DFT results

BiCaO$_{2}$Cl in P2$_{1}$/m by r2SCAN+rVV10 → V/N 19.4 Å3/atom
Zr4SiC2 in Cmcm by r2SCAN → mass density 6.11 g/cm^3, formation energy with respect to competing phases 58 meV atom⁻¹, E$_{coh}$ 6.98 eV per atom, density of states at the Fermi level 0.44 per eV per atom